Computed values

1. Ag₂ZnSnS₄ (space group I-42m), N incorporated on the S sublattice: DFT-HSE06 (1-/0) defect level above the top of the valence band 0.69 eV, (1-/0) defect level below the bottom of the conduction band 0.65 eV
2. BaLaBS₄ (space group P2₁/m), (001) slab, top layer Ba, then S: DFT-r2SCAN calculated surface band gap 2.59 eV
3. C₃₂H₂₄N₂O₈Rh₂ (space group C2/m), (001) slab, top layer H, then C, 2 H, 2 C, 2 C, 2 H, C, H, C, C, 2 H and C₂O₂: r²SCAN+rVV10 outward relaxation of surface H atoms relative to the slab center 0.29 Å
4. Sn₂TaNbS₄ (space group P-6m2), (10-10) slab, top layer Ta, then Sn₂S₄: DFT-r2SCAN work function Φ 4.23 eV
5. α-Al₂O₃ (space group R-3c), C–O defect pair (C_{Al}–Oᵢ): DFT-r2SCAN metastable (0/1+) defect level above the top of the valence band 1.92 eV, metastable (1-/0) defect level above the top of the valence band 2.27 eV, metastable (2-/1-) defect level above the top of the valence band 5.11 eV, metastable (3-/2-) defect level above the top of the valence band 4.14 eV, metastable (4-/3-) defect level above the top of the valence band 6.73 eV
6. Ca₈AsP₃I₄ (space group R-3m), missing P atom: DFT-HSE06 (remark: further charges may be stable) (1+/2+) defect level above the top of the valence band 0.93 eV, (1+/2+) defect level below the bottom of the conduction band 1.34 eV
7. Zn4O3S (space group I-42m), (110) surface, ending in Zn2OS over Zn, from the bulk band edges: DFT-HSE06 electron affinity χ 4.98 eV
8. HfSiO4 (space group I41/amd), interstitial P: r²SCAN with HSE06 band edges (remark: further charges may be stable) zero-phonon line for hole capture in charge state -1 3.96 eV, relaxation energy for hole capture in charge state -1 1.24 eV, average vibrational quantum for hole capture by a center of charge -1 63 meV, lower bound on the electron–phonon coupling strength (Huang–Rhys S) for hole capture at defect charge -1 19.7, classical activation energy for non-radiative capture of a hole by the defect with charge -1 1.48 eV, peak emission energy Eem for hole capture at charge -1 (if radiative) 2.72 eV
9. BeGeP₂ (space group I-42d), P on the Ge site, in the growth that favours it most: r²SCAN with HSE06 band edges (remark: further charges may be stable) charge-state +1 formation energy (EF at the VB maximum) -0.22 eV, charge-state 0 formation energy (EF at the VB maximum) 1.25 eV
10. ε-Ag₂V₄O₁₁, N incorporated on the O sublattice, site 4i at 0.32 0 0.36: r²SCAN with HSE06 band edges (remark: further charges may be stable) zero-phonon line for hole capture in charge state -1 1.05 eV, relaxation energy for hole capture in charge state -1 0.36 eV, average vibrational quantum for hole capture by a center of charge -1 55 meV, lower bound on the electron–phonon coupling strength (Huang–Rhys S) for hole capture at defect charge -1 6.6, classical activation energy for non-radiative capture of a hole by the defect with charge -1 0.33 eV, peak emission energy Eem for hole capture at charge -1 (if radiative) 0.69 eV
11. Sr2Bi2O2S3 (space group C2/m), S vacancy, site 4i at 0.37 0 0.29, in the growth that favours it most: r²SCAN with HSE06 band edges (remark: further charges may be stable) energy of defect formation with the Fermi level at the gap centre 1.47 eV
12. Ba₂Ag (space group Pnma): r²SCAN+rVV10 Ag–Ag nearest-neighbor distance 2.92 Å, Ba–Ag nearest-neighbor distance 3.43 Å
13. La4Al2O9 (space group P21/c), (011) surface, ending in O over O and 2 Al, from the bulk band edges: DFT-r2SCAN electron affinity χ 1.01 eV
14. m-ZrO₂, Sr incorporated on the Zr sublattice: DFT-HSE06 (remark: the host may rearrange around Sr_Zr(+2)) total magnetisation (charge state +2) 2 μ_B
15. RbZnBe₃F₉ (space group P-6c2), neutral missing Zn atom, Zn-rich: DFT-r2SCAN unrelaxed defect formation energy 10.96 eV, net moment change 2 μ_B
16. Hf₃O₃N₂ (space group Cmcm), interstitial O: r²SCAN with HSE06 band edges (remark: further charges may be stable) number of unpaired electrons per defect of charge +1 1, number of unpaired electrons per defect of charge 0 0.00, number of unpaired electrons per defect of charge -2 0.00
17. ZrSe₁.₅S₁.₅ (space group P2₁/m), substitutionally disordered alloy: DFT-HSE06 gap from the valence-band maximum to the conduction-band edge at zone-boundary k = (0.5, 0, 0) 1.65 eV, gap from the valence-band maximum to the conduction-band edge at zone-boundary k = (0.5, 0, −0.5) 1.71 eV
18. CaNiSi₂O₆ (space group C2/c), (010) slab, top layer a half layer of O, then Ca: r²SCAN+U outward relaxation of surface O atoms relative to the slab center -0.02 Å
19. bixbyite Y₂O₃, Hf–N defect pair (Hf_{Y}–N_{O}): DFT-HSE06 (remark: at or just beyond a band edge in HSE06) (2-/1-) defect level above the top of the valence band 5.82 eV, (2-/1-) defect level below the bottom of the conduction band -0.17 eV
20. Mg₁.₈₅₇Ni₀.₁₄₃Si (space group Fm-3m), substitutionally disordered alloy: DFT-r2SCAN average magnesium–silicon nearest-neighbour (NN) separation 2.74 Å, average nickel–silicon nearest-neighbour (NN) separation 2.52 Å
21. Mg2CdZnS4 (space group I-42m), neutral Cd vacancy, Cd-rich: DFT-r2SCAN net moment change 0.0 μ_B
22. CaZrGeO5 (space group P-1), Sb on Ge's site: r²SCAN with HSE06 band edges zero-phonon line for hole capture in charge state -1 3.03 eV, relaxation energy for hole capture in charge state -1 1.72 eV, average vibrational quantum for hole capture by a center of charge -1 41 meV, lower bound on the electron–phonon coupling strength (Huang–Rhys S) for hole capture at defect charge -1 41.9, classical activation energy for non-radiative capture of a hole by the defect with charge -1 0.25 eV, peak emission energy Eem for hole capture at charge -1 (if radiative) 1.31 eV
23. Ca₅Ga₆O₁₄ (space group Cmc2₁), Cl incorporated on the O sublattice, site 8b at 0.16 0.15 0.91, in the growth that favours it most: r²SCAN with HSE06 band edges energy of defect formation with the Fermi level at the gap centre 0.20 eV
24. rock-salt AgCl (space group Fm-3m), (100) slab, top layer AgCl, then AgCl, from the bulk band edges: DFT-HSE06 electron affinity χ 3.95 eV [experimental value: AgCl (Fm-3m): electron affinity = 3 eV]
25. W3P (space group I-42m), (101) surface, ending in half a plane of P over W: DFT-r2SCAN specific surface energy 2.49 J/m^2
26. Nb₂Se₉ (space group P-1), Sb incorporated on the Se sublattice, site 2i at 0.08 0.84 0.17: r²SCAN+rVV10 with HSE06 band edges (remark: further charges may be stable) emission FWHM at 300 K for electron capture in charge state 0 0.29 eV
27. LaMg3Bi3 (space group R-3), Bi vacancy: r²SCAN+rVV10 with HSE06 band edges zero-phonon line for hole capture in charge state 0 0.72 eV, relaxation energy for hole capture in charge state 0 0.25 eV, average vibrational quantum for hole capture by a center of charge 0 16 meV, lower bound on the electron–phonon coupling strength (Huang–Rhys S) for hole capture at defect charge 0 15.2, classical activation energy for non-radiative capture of a hole by the defect with charge 0 0.22 eV, peak emission energy Eem for hole capture at charge 0 (if radiative) 0.47 eV
28. V2SiO4 (space group Pnma): r²SCAN+U magnetization M 0.00 μ_B/atom
29. Zr5N2 (space group C2/c), (20-1) surface, ending in 2 N over 2 Zr and, on the other side, ending in 2 Zr over Zr: DFT-r2SCAN average surface energy of the two slab faces 2.24 J/m^2, directionally averaged mean tensile surface stress f 1.1 N/m
30. Bi₂Se₂S (space group Pnma), interstitial Se: DFT-HSE06 (0/2+) defect level above the top of the valence band 0.65 eV, (0/2+) defect level below the bottom of the conduction band 0.88 eV, (2-/0) defect level above the top of the valence band 1.51 eV, (2-/0) defect level below the bottom of the conduction band 0.02 eV
31. CsC2O2 (space group C2/m), (001) surface, ending in Cs over 2 O: DFT-r2SCAN specific surface energy 0.15 J/m^2
32. Cu₂Hg₀.₂₅Mn₀.₇₅SiSe₄ (space group Pmn2₁), substitutionally disordered alloy: DFT-r2SCAN average sphere-integrated spin moment magnitude per Mn atom 4.27 μ_B